Simulation summary

* cubic V<sub>2</sub>MoMn intermetallic in Fm-3m, (110) facet, 4.2 Å slab: DFT-HSE06 theoretical E<sub>g</sub> 0.00 eV
* antiperovskite Sc3InN in Pm-3m: DFT-HSE06 theoretical E<sub>g</sub> 0.00 eV
* RhTiBaP2 in I-4m2: DFT-HSE06 theoretical E<sub>g</sub> 0.00 eV
* rhombohedral potassium azide in R-3m, (11-20) facet, 6.2 Å slab: DFT-PBEsol theoretical E<sub>g</sub> 3.73 eV
* HfTi<sub>2</sub>Se (hafnium titanium selenide), (110) surface slab, about 10 Å thick, orientation given in the ordered crystal's axes, with manganese in place of the outermost titanium: DFT-PBEsol theoretical E<sub>g</sub> 0.00 eV
* beta-As2Te3 in R-3m: HISS+SOC theoretical E<sub>g</sub> 0.34 eV; vs observed: As2Te3 (C2/m): band gap 1.0 eV (298 K)
* scandium monogermanide, (001) surface slab, thickness ~10 Å, Y replacing the outermost Sc atoms: r2SCAN-L theoretical E<sub>g</sub> 0.00 eV
* tetragonal In<sub>3</sub>Ga<sub>2</sub>Te<sub>5</sub> (indium gallium telluride) in I4/mmm, (110) facet, 9.1 Å slab: HSE12 theoretical E<sub>g</sub> 0.00 eV
* tetragonal Ti<sub>2</sub>Co<sub>2</sub>In intermetallic in P4/mbm: DFT-PBEsol theoretical E<sub>g</sub> 0.00 eV
* orthorhombic CsC (cesium carbide) in Pnma: vdW-DF2 theoretical E<sub>g</sub> 2.96 eV
* monoclinic NiAuSn<sub>3</sub> intermetallic in P2<sub>1</sub>/c, (110) facet, 9.2 Å slab: DFT-HSE06 theoretical E<sub>g</sub> 0.00 eV
* orthorhombic Ru<sub>2</sub>AlP (ruthenium aluminum phosphide) in Cmcm, (100) facet, 4.6 Å slab: DFT-r2SCAN theoretical E<sub>g</sub> 0.00 eV
* orthorhombic Mg<sub>2</sub>AgInS<sub>4</sub> (magnesium silver indium sulfide) in Fmm2: mBJ theoretical E<sub>g</sub> 2.83 eV
* Ti2Te in I4/mmm, (101) surface, 13.0 Å film: mBEEF theoretical E<sub>g</sub> 0.00 eV
* orthorhombic WTiO<sub>4</sub> (tungsten titanium oxide) in P2<sub>1</sub>2<sub>1</sub>2, (100) facet, 9.3 Å slab: DFT (LDA) theoretical E<sub>g</sub> 0.21 eV
* monoclinic Sn<sub>3</sub>Se<sub>3</sub>S in P2<sub>1</sub>/m, 2D slab, thickness of 2 layers: HISS theoretical E<sub>g</sub> 0.66 eV